β-Al2TiO5: calculated and measured properties

Poisson's ratio. Calculations give 0.28 with HSE06, 0.294 with SevenNet-0 (machine-learned potential), 0.28 with r2SCAN, 0.277 with MACE-MPA-0 (machine-learned potential), 0.281 with HISS and 0.282 with PBEsol. In the lab it is 0.3 (300 to 1260 K, mean over range, likely microcracked ceramic) and 0.2.